Computed values

Within r²SCAN+rVV10, gamma-sodium aluminate is found to have a relative energy of the α-NaFeO2-type form of 0.0 meV per atom.
Within r²SCAN+rVV10, AgCuI2 [No. 122] is found to have a relative energy of the α-NaFeO2-type form of 99 meV per atom.